According to SG4, triclinic ScICl (P1) (+1.5% (001) biaxial strain, out-of-plane dimension fixed) has a calculated band gap of 0.00 eV. At the DFT (LDA) level, monoclinic GaAlBP$_{3}$ (Cm) shows a volume of 16.8 Å³/atom. According to DFT (r2SCAN), PtNi3Si4 (Cmc21) has a lattice constant a of 6.771 Å, a lattice constant b of 11.44 Å, a lattice constant c of 5.269 Å, a density of 7.867 g/cm³, a mean distance to the nearest neighbour of 2.302 Å and a shortest distance from Pt to its first shell of neighbours of 2.372 Å. According to vdW-DF-cx, hexagonal ZrNi$_{2}$Si (P6$_{3}$/mmc) has a calculated band gap of 0.00 eV. According to DFT (r2SCAN), chalcopyrite CuBSe$_{2}$ (I$\bar{4}$2d) has a volume of 16.9 Å³/atom. According to PET-OMAD-S (machine-learned potential), cubic Cs$_{3}$VTe$_{4}$ (I$\bar{4}$3m) has a lowest optical phonon at the zone centre (negative if imaginary) of 31.49 cm⁻¹. At the PET-OMat-S (machine-learned potential) level, cubic CoNiSn (F$\bar{4}$3m) (remark: not the ground state; without LO-TO splitting) shows a highest zone-center phonon of 237 cm-1. At the CHGNet 0.3.0 (machine-learned potential) level, tetragonal PdNi$_{2}$In (P4/mmm) (+2% (001) biaxial strain, out-of-plane dimension fixed) shows an energy relative to the unstrained cell of 12.22 meV/atom and a mean in-plane stress, positive in tension of 6.584 GPa. According to DFT (r2SCAN), tetragonal HfPtCuIn (P4$_{2}$/mmc) has a density of states within about 0.4 eV of the Fermi level of 0.459 states/eV per atom and an energy relative to the F-43m order of 152.0 meV/atom. According to MACE-MPA-0 (machine-learned potential), monoclinic Ga$_{5}$P$_{2}$As$_{2}$Sb (C2) has a volume of 23.5 Å³/atom. At the r²SCAN+D4 level, Cu2As2O2SSe (P4mm) (remark: doubtful: it includes the strain energy of another functional's geometry) shows a formation energy of -0.41 eV/atom. At the hybrid DFT (HSE06) level, CaFeCl5 (C2/c) (remark: not the ground state; doubtful: it includes the strain energy of another functional's geometry) shows a formation energy of -1.64 eV/atom. According to DFT (r2SCAN), rhombohedral Sn$_{5}$SSe$_{3}$Te (R3m) has a formation energy of -0.37 eV/atom. According to r²SCAN+D3(BJ)-ATM, cubic Cs$_{3}$AsS$_{4}$ (I$\bar{4}$3m) has a lowest optical phonon at the zone centre (negative if imaginary) of 36.39 cm⁻¹, a mean electronic relative permittivity of 3.414, a long-wavelength refractive index (mean over directions) of 1.848 and a birefringence (extraordinary less ordinary index) of 0.000. At the DFT (PBEsol) level, tetragonal Ba$_{2}$Pd$_{4}$AuBi$_{3}$ (P$\bar{4}$m2) (using the Ba$_{2}$Pd$_{4}$AuSb$_{3}$ cell parameters) shows a density of states within about 0.2 eV of the Fermi level of 0.451 states/eV per atom. At the hybrid DFT (HSE06) level, hexagonal Ti$_{2}$Sb (P6$_{3}$/mmc) shows a density of states within about 0.2 eV of the Fermi level of 0.865 states/eV per atom, a shear modulus (Hill average) of 35.77 GPa, a Young's modulus (Hill average) of 98.19 GPa, an elastic constant C11 of 179.8 GPa, an elastic constant C12 of 136.0 GPa and an elastic constant C13 of 56.56 GPa.